Formula; Space group; System; Method; Result
aluminium oxide (Al₂O₃); R-3c, No. 167; corundum-type structure, in compression along [0001], other stresses relaxed; GGA-PBEsol; "compressive Cauchy stress at a compressive strain of 12% 51.8 GPa; compressive Cauchy stress at a compressive strain of 14% 60.8 GPa; compressive Cauchy stress at a compressive strain of 16% 69.2 GPa; compressive Cauchy stress at a compressive strain of 18% 78.6 GPa; compressive Cauchy stress at a compressive strain of 20% 86.8 GPa; compressive Cauchy stress at a compressive strain of 22% 96.4 GPa"
LiTaO3; R3c; LiNbO3-type structure, in compression along [10-10], other stresses relaxed; GGA-PBEsol; "compressive Cauchy stress at a compressive strain of 0.8% 1.62 GPa; compressive Cauchy stress at a compressive strain of 2% 4.15 GPa; compressive Cauchy stress at a compressive strain of 4% 8.58 GPa; compressive Cauchy stress at a compressive strain of 6% 13.2 GPa; compressive Cauchy stress at a compressive strain of 8% 18.0 GPa; compressive Cauchy stress at a compressive strain of 10% 23.1 GPa"